Calculated properties

- AlRbPH(11-20) slab (#186), 9.9 Å thin film: LDA calculated energy gap 1.52 eV
- CaNi$_{2}$In$_{2}$ intermetallic (#12), (010) face, 6.0 Å thin film: r²SCAN N(E) within ~0.2 eV of E$_{F}$ 0.650 states/eV per atom
- Ca$_{2}$LaZn$_{2}$Ga$_{2}$ intermetallic (#166): MACE-MPA-0 (machine-learned potential) stiffness matrix element C44 22.56 GPa, VRH Poisson's ratio 0.170, aggregate compressional wave velocity V$_{P}$ 3.087 km/s, transverse elastic wave velocity in the polycrystal 1.946 km/s, θ$_{D}$ from elastic constants 215.0 K
- yttrium zinc nickel germanide YZnNiGe$_{2}$ (#119), (100) face, 6.0 Å thin film: BEEF-vdW (remark: doubtful: it includes the strain energy of another functional's geometry) surface energy γ 1.25 J/m²
- Ca3Ga2O6 (I4/mmm): SevenNet-0 (machine-learned potential) stiffness matrix element C44 51.01 GPa, VRH Poisson's ratio 0.371
- lanthanum nickel oxide LaNiO$_{3}$ (#74), neutral La vacancy defect (VLa), 40-atom supercell: HSE06 N(E) within ~0.4 eV of E$_{F}$ 0.096 states/eV per atom, spin polarization around the Fermi energy 99.94 %, total magnetization of the cell 5 μB, max. atomic spin moment m$_{s}$ 1.113 μB
- palladium platinum antimonide PdPt$_{2}$Sb$_{2}$ (#166), In dopant on a Sb site (InSb), on 1 of 14 sublattice sites: optB88-vdW (remark: doubtful: it includes the strain energy of another functional's geometry) substitutional energy 0.14 eV
- MgCd2Zn3Te6 (Cm), neutral Cd vacancy (site 1 of 2), 36-atom cell: PBEsol calculated maximum gap around the Fermi energy 0.961 eV, calculated HOMO-LUMO energy gap ΔE$_{HL}$ 0.000 eV
- Mg$_{7}$Zn$_{2}$Al$_{2}$ intermetallic (#12), (100) face, 10.6 Å thin film: MACE-MPA-0 (machine-learned potential) surface energy γ 0.77 J/m²
- Sn$_{4}$GeS$_{5}$Se$_{5}$, neutral S vacancy defect (VS) (site 1 of 5) in a sheet, 30-atom supercell: HSE06 (remark: doubtful) E$_{vac}$ − E$_{F}$ 5.43 eV
- Co$_{8}$Al intermetallic (#139), (001) face, 7.0 Å thin film: PBEsol surface energy γ 2.86 J/m²
- tantalum molybdenum telluride TaMoTe$_{4}$, Sb dopant on a Te site (SbTe) (site 2 of 4) in a sheet, on 1 of 24 sublattice sites: r²SCAN N(E) within ~0.4 eV of E$_{F}$ 0.373 states/eV per atom